Simulation summary

We ran DFT (PBEsol) on a film with its surfaces parallel to the (100) planes of strontium iridium silicide (SrIr2Si2) (slab thickness of about 8 Å, indexed in the ordered cell, Ir atoms nearest the surface replaced with Ni) and found that its theoretical band gap Eg is 0.00 eV.
We ran HSE06 hybrid DFT on Sn4Cu3CoAg2Ni6 (#8) and found that its magnetization M is 0.13 μB/atom.
When the (110) surface of W5Mo4 intermetallic (#139) (13.3 Å slab) is calculated with r2SCAN meta-GGA, the average distance from each atom to its closest neighbor is 2.687 Å, the film thickness (nucleus to nucleus) is 11.01 Å and the shortest nearest-neighbor distance is 2.660 Å.
When iron replacing platinum in platinum gallium germanide (Pt6Ga8Ge) (#148) (substitution level 1/12) is calculated with MACE-MPA-0 (machine-learned potential), the ΔE_sub is 0.99 eV.
When selenium replacing zinc in ecandrewsite (TiZnO3) (substitution level 1/8) is calculated with r2SCAN meta-GGA, the ΔE_sub is 5.17 eV.
When the (110) surface of potassium gold carbide (KAuC2) (#123) (9.0 Å slab) is calculated with BEEF-vdW, the IP is 5.12 eV.
We ran r²SCAN+rVV10 on Al3ZnLi2Ni3Sc3 (#44) and found that its density of states within about 0.4 eV of the Fermi energy is 0.563 states/eV per atom and its mixing enthalpy with respect to F-43m ScNiZnAl and F-43m ScNiLiAl is -9.161 meV per atom.
When YLuSc2O6 (R3) is calculated with HSE06 hybrid DFT, the lattice parameter a is 5.520 Å and the length of lattice vector c is 14.41 Å.
We ran TM on Sb substituting for Bi (12-fold site) in Ba2GaBi5 (I4mm) (1 in 20) (remark: doubtful) and found that its density of states within about 0.4 eV of the Fermi energy is 0.461 states/eV per atom.
When O substituting for N (5-fold site) in Nb4N5 (I4/m) (1 in 20) is calculated with SevenNet-l3i5 (machine-learned potential), the ΔE_sub is -1.64 eV.
We ran r2SCAN meta-GGA on Mg6Y3ScCo4 intermetallic (#8) and found that its formation energy is -0.05 eV per atom.
We ran r2SCAN meta-GGA on silver replacing zinc (site 1 of 3) in magnesium zinc oxide (Mg2Zn5O7) (#12) (substitution level 1/15) and found that its lattice parameter a is 9.980 Å, its b is 2.999 Å, its length of lattice vector c is 9.179 Å, its average of the 6 shortest interatomic distances from the doping site is 2.274 Å and its per-atom volume change ΔV/V0 is 1.515 %.